DFT results

a free-standing (100) film of 6 cation layers cut from polar orthorhombic (Pca21) Hf0.5Zr0.5O2, polar axis c, Hf and Zr in alternate planes, with 2 NH3 taken up on each face per 26 Å² cell
functional: one-shot HSE06 on r2SCAN+rVV10 orbitals and geometries
remark: not checked against measurements; the lowest empty level may be a vacuum state; sensitive to the arrangement of H; the k-mesh can miss a band edge
electron affinity of the negative polar surface: 0.90 eV
calculated bandgap (counting any surface states): 4.35 eV